{"formula": "diamond cubic Si", "sg": "Fd-3m", "case": "Ga on Si's site next to Zn on Si's site, charge 0, spin 1/2, about Cs symmetry, nucleus: Zn with 3 Si at 2.32 to 2.40 Å, part of the defect, 2.39 Å from the atom with the most spin", "xc": "HSE", "remark": "probably depends on the cell's size", "C_Q(⁶⁷Zn) [MHz]": 57.1, "η_Q": 0.64, "atomic spin population (Voronoi partitioning) [electrons]": 0.098, "s-projected spin magnetization within the atom's PAW sphere [electrons]": -0.003, "p contribution to the site's PAW-sphere spin magnetisation [electrons]": 0.052, "integrated d spin density inside the atomic PAW sphere [electrons]": 0.007}
{"formula": "initially bare rutile TiO2(110) surface at HCl coverage of 2.6 nm⁻²", "case": "1.15 nm² supercell", "xc": "r²SCAN+rVV10", "remark": "from a provisional projection; sensitive to the slab's thickness", "mean Cl-Ti ICOHP for added chlorine bonded to 1 Ti [eV]": -4.27, "mean ICOBI per Cl–Ti bond, added Cl with 1 Ti neighbours": 0.87}
{"formula": "Pca2₁ Hf0.5Zr0.5O2 with 6.25% Fe on cation sites, compensated by vacancies on 1.56% of O sites", "case": "fully relaxed, single Hf15Zr15Fe2O63 SQS", "xc": "GGA-PBEsol", "remark": "not checked against measurements", "cell length a [Å]": 5.235, "b-axis length [Å]": 5.026, "lattice parameter c [Å]": 5.060}
{"formula": "SiO2 on Si(001) (model 4)", "case": "O atom (bonded to 2 Si at 1.57 to 1.74 Å with an angle of 154°; 3.5 Å from the defect's centre; 4.7 Å into the amorphous SiO2 from the interface) at an O dangling bond (backed by one Si) (charge -1; 3.1 Å into the amorphous SiO2 from the interface) in a stack", "xc": "HSE06 ΔSCF", "remark": "atoms' shifts narrowly missed their lab check; one small model of the interface", "O 1s core-level shift with respect to the mean binding energy in the interior of a-SiO2 without the defect [eV]": -2.48}